{"compound": "BaZnO2", "space_group": "P3121, #152", "method": "DFT (r2SCAN)", "mh* along the heaviest direction [m₀]": 4.42, "splitting between the top two valence bands at the VBM [eV]": 0.08, "minimum energy separation to the next conduction band for states near the CBM [eV]": 1.45, "minimum energy spacing between the highest and second-highest valence bands near the band edge [eV]": 0.00}
{"compound": "K2CoTlH6", "space_group": "Fm-3m, #225", "method": "DFT (r2SCAN)", "ρ_calc [g/cm3]": 4.42, "E_compound − E_competing phases [meV atom⁻¹]": 50, "cohesive energy (E_coh) [eV/atom]": 2.42}